First-principles data

FeSb2, (010) thin film, about 13 Å thick, with Sn for the outermost Sb
functional: GGA-PBEsol
work function: 4.07 eV